DFT results

Compound, Case, Theory, Remark, Result
amorphous InGaZnO4 of low density (5.24 g/cm³), "Zn atom (bonded to 4 O; 3.89 Å from the defect) at interstitial H (charge -1; as a hydroxyl; nearest metals Ga at 2.4 Å, Zn at 2.5 Å, Zn at 2.5 Å, In at 2.6 Å and In at 3.1 Å)", DFT (r2SCAN), "such values missed their lab check; a learned potential made the glass; metals trap two of the electrons, and in HSE06 such forms are almost never as stable as charge +1; includes a lasting rearrangement of the glass", quadrupole coupling C_Q of ⁶⁷Zn 29.4 MHz; field-gradient asymmetry η 0.69
amorphous In-Zn oxide (In:Zn = 1:3), "Zn atom (bonded to 4 O; 3.23 Å from the defect) at interstitial H (charge -1; as a hydroxyl; nearest metals Zn at 2.3 Å, Zn at 2.4 Å, In at 2.7 Å, Zn at 2.7 Å and Zn at 2.8 Å)", DFT (r2SCAN), "such values missed their lab check; a learned potential made the glass; it may ionize in a larger cell; metals trap two of the electrons, and in HSE06 such forms are almost never as stable as charge +1", quadrupole coupling C_Q of ⁶⁷Zn 18.1 MHz; field-gradient asymmetry η 0.73
amorphous InGaZnO_x (In/Ga/Zn molar ratio 1/1/4), "Zn atom (bonded to 4 O; to 5 O without the defect; 3.18 Å from the defect) at an O vacancy holding two H (charge 0; as two H on metals; the missing O was bonded to 2 Ga and 1 Zn; nearest metals Zn at 1.9 Å, Ga at 1.9 Å, Ga at 2.1 Å, Ga at 3.0 Å and Ga at 3.1 Å)", HSE06 on r²SCAN geometries, such values missed their lab check; a learned potential made the glass; includes a lasting rearrangement of the glass, quadrupole coupling C_Q of ⁶⁷Zn -11.8 MHz
amorphous InGaZnO_x (In/Ga/Zn molar ratio 2/3/1), "Zn atom (bonded to 4 O; 3.66 Å from the defect) at interstitial H (charge +1; as a hydroxyl; nearest metals Ga at 2.4 Å, Ga at 2.7 Å, In at 2.7 Å, Zn at 2.8 Å and Ga at 2.9 Å)", HSE06 on r²SCAN geometries, such values missed their lab check; a learned potential made the glass, quadrupole coupling C_Q of ⁶⁷Zn 15.6 MHz
amorphous InGaZnO_x (In/Ga/Zn molar ratio 5/1/6), "Zn atom (bonded to 5 O; 3.06 Å from the defect) at interstitial H (charge -1; as a hydroxyl; nearest metals In at 2.2 Å, Zn at 2.4 Å, Zn at 2.5 Å, In at 2.5 Å and In at 2.9 Å)", LAK on r²SCAN geometries, "such values missed their lab check; a learned potential made the glass; metals trap two of the electrons, and in HSE06 such forms are almost never as stable as charge +1; includes a lasting rearrangement of the glass", quadrupole coupling C_Q of ⁶⁷Zn 12.8 MHz
amorphous InGaZnO_x (In/Ga/Zn molar ratio 1/3/6), "Zn atom (bonded to 4 O; 3.35 Å from the defect) at an O vacancy (charge +2; the missing O was bonded to 1 Ga and 3 Zn; nearest metals Zn at 2.1 Å, Zn at 2.4 Å, Ga at 2.5 Å, Ga at 2.9 Å and Zn at 3.2 Å)", HSE06 on r²SCAN geometries, such values missed their lab check; a learned potential made the glass; the structure isn't a minimum in HSE06; includes a lasting rearrangement of the glass, quadrupole coupling C_Q of ⁶⁷Zn 29.6 MHz
amorphous In-Ga-Zn oxide (In:Ga:Zn = 1:1:2), "Zn atom (bonded to 4 O; 3.22 Å from the defect) at an O vacancy holding two H (charge +2; as one H on metal and a hydroxyl; the missing O was bonded to 1 In and 3 Zn; nearest metals Zn at 2.0 Å, Zn at 2.0 Å, In at 2.1 Å, Zn at 2.4 Å and Zn at 3.6 Å)", LAK on r²SCAN geometries, such values missed their lab check; a learned potential made the glass, quadrupole coupling C_Q of ⁶⁷Zn -18.8 MHz
amorphous oxide of In and Zn in the atomic ratio 1:5, "Zn atom (bonded to 5 O; 2.34 Å from the defect) at interstitial H (charge -1; as a hydroxyl; nearest metals Zn at 2.3 Å, Zn at 2.3 Å, Zn at 2.6 Å, Zn at 2.7 Å and Zn at 2.9 Å)", HSE06 on r²SCAN geometries, "such values missed their lab check; a learned potential made the glass; it may ionize in a larger cell; metals trap two of the electrons, and in HSE06 such forms are almost never as stable as charge +1", quadrupole coupling C_Q of ⁶⁷Zn 19.2 MHz
amorphous oxide of In and Zn in the atomic ratio 1:2, "Zn atom (with a share of the trapped electrons; neighbours O at 1.99, 2.06 and 2.18 Å; nearest metal Zn at 2.65 Å; 3.79 Å from the defect) at interstitial H (charge -1; as a hydroxyl; nearest metals Zn at 2.4 Å, In at 2.4 Å, In at 2.8 Å, Zn at 3.0 Å and In at 3.0 Å)", LAK on r²SCAN geometries, "such values missed their lab check; a learned potential made the glass; it may ionize in a larger cell; metals trap two of the electrons, and in HSE06 such forms are almost never as stable as charge +1", quadrupole coupling C_Q of ⁶⁷Zn -16.2 MHz; field-gradient asymmetry η 0.84
amorphous InGaZnO_x (In/Ga/Zn molar ratio 3/1/2), "Zn atom (bonded to 4 O; 3.44 Å from the defect) at an O vacancy (charge +2; the missing O was bonded to 2 In and 1 Ga; nearest metals In at 2.3 Å, In at 2.4 Å, Ga at 2.6 Å, Zn at 3.4 Å and Ga at 3.5 Å)", LAK on r²SCAN geometries, such values missed their lab check; a learned potential made the glass, quadrupole coupling C_Q of ⁶⁷Zn 24.0 MHz
amorphous oxide of In and Zn in the atomic ratio 1:1, "Zn atom (bonded to 3 O; to 4 O without the defect; 2.11 Å from the defect) at an O vacancy (charge 0; the missing O was bonded to 2 In and 2 Zn; nearest metals Zn at 1.6 Å, In at 2.0 Å, Zn at 2.1 Å, In at 2.3 Å and Zn at 3.4 Å)", LAK on r²SCAN geometries, "such values missed their lab check; a learned potential made the glass; it may ionize in a larger cell; the sign means little, as η is near 1", quadrupole coupling C_Q of ⁶⁷Zn 38.4 MHz
amorphous InGaZnO_x (In/Ga/Zn molar ratio 4/2/3), "Zn atom (bonded to 4 O; 2.80 Å from the defect) at interstitial H (charge +1; as a hydroxyl; nearest metals Zn at 2.4 Å, Zn at 2.5 Å, Ga at 2.6 Å, In at 2.7 Å and In at 2.8 Å)", LAK on r²SCAN geometries, such values missed their lab check; a learned potential made the glass, quadrupole coupling C_Q of ⁶⁷Zn 13.7 MHz
amorphous In-Ga-Zn oxide (In:Ga:Zn = 1:3:2), "Zn atom (bonded to 4 O; 3.98 Å from the defect) at interstitial H (charge -1; as H on metal; nearest metals Ga at 1.5 Å, Zn at 2.6 Å, Ga at 3.0 Å, Ga at 3.0 Å and Ga at 3.1 Å)", HSE06 on r²SCAN geometries, such values missed their lab check; a learned potential made the glass; usually not the lowest form at this charge, quadrupole coupling C_Q of ⁶⁷Zn 11.1 MHz
amorphous In-Ga-Zn oxide (In:Ga:Zn = 3:1:1), "Zn atom (bonded to 5 O at 1.91 to 2.37 Å), defect-free, quenched sample 3", r²SCAN with semicore states, such values missed their lab check; a learned potential made the glass, quadrupole coupling C_Q of ⁶⁷Zn 45.1 MHz